crystal & symmetry & system & method & remark & work function [eV] \\
\hline
Sc4CP2 & Pbam & (010) surface, 10.3 Å film & DFT (PBEsol) & - & 2.9 \\
Ir3Al4 & R-3m, No. 166 & (0001) face, 20.2 Å thick & mBEEF & - & 4.7 \\
Mg3Ga2Al & - & (010) slab, ~7 Å thick ({001} of the parent tetragonal lattice), outermost Mg replaced by In & hybrid DFT (HSE06) & - & 4.2 \\
ZrTiNb2N4 & P3m1, No. 156 & (11-20) face, 6.0 Å thick & hybrid DFT (HSE06) & - & 3.7 \\
Sc2TeSe & P63/mmc, No. 194 & (11-20) face, 3.9 Å thick & DFT (r2SCAN) & - & 3.8 \\
TiIn3 & I4/mmm & (100) surface, 8.3 Å film & DFT (r2SCAN) & - & 4.3 \\
TaSi2C3 & Cmc21, No. 36 & (1 1 0) face, 14.8 Å thick & HSE12s & - & 3.4 \\
LaZrNbN3 & P21/m, No. 11 & (0 1 0) face, 9.9 Å thick & r²SCAN+SOC & - & 3.1 \\
W2O3I4 & C2/m, No. 12 & ultrathin sheet, 1L & DFT (PBEsol) & - & 4.5 \\
TaMnRuGa & F-43m, No. 216 & (1 1 0) face, 4.3 Å thick & DFT (PBEsol) & - & 4.5 \\
Au5Ag & Cmmm, No. 65 & (1 0 0) face, 12.4 Å thick & PBEsol+D3(BJ) & - & 4.9 \\
Ta2NbGa2 & P4/mbm, No. 127 & (1 0 0) face, 3.4 Å thick & DFT (r2SCAN) & - & 4.5 \\
Pd6Cu2Ge & C2/m, No. 12 & (0 0 1) face, 15.4 Å thick & hybrid DFT (HSE06) & - & 4.4 \\
Ta2Fe3Ga & P63/mmc, No. 194 & (10-10) face, 12.5 Å thick & HSEsol & - & 4.4 \\
LaGeI & P-3m1, No. 164 & ultrathin sheet, 1L & HSEsol+SOC & doubtful & 4.2 \\
La3Cu4P4O2 & I4/mmm, No. 139 & (1 0 1) face, 7.9 Å thick & DFT (PBEsol) & - & 4.3 \\